Within r²SCAN, Sc5BSe4 [I4/m, no. 87] is found to have a wavelength of the reflectance dip of 410 nm and a reflectivity at the dip of 25 %.